First-principles data

With r²SCAN, we obtain for a hexagonal Zr₂NiP₂(10-14) slab (P6₃/mmc, no. 194) (NSP calculation) a surface energy σ of 1.75 J/m².
Calculations on a low-temperature LaIr₂Si₂(105) slab with r2SCAN+rVV10 yield a surface energy σ of 1.91 J/m².
Calculations on a trigonal RuSn₄Te₂(0001) slab (P-3m1, no. 164) with r²SCAN yield a surface energy σ of 0.04 J/m².
With r2SCAN+rVV10, we obtain for a monoclinic As₄S₄(10-1) slab (C2/c, no. 15) a surface energy σ of 0.18 J/m².
Calculations on the (01-1) surface of PbGe12Si11O48 (P1) with r²SCAN yield a surface energy σ of 1.20 J/m².
Calculations on the (001) surface of KNbTeO6 (Ima2) with r²SCAN yield a surface energy σ of 0.93 J/m².
Calculations on a monoclinic InPaO₄(110) slab (P2/c, no. 13) with r²SCAN yield a surface energy σ of 1.20 J/m².
Calculations on a monoclinic CuScS₂(103) slab (C2/m, no. 12) with r²SCAN yield a surface energy σ of 0.46 J/m².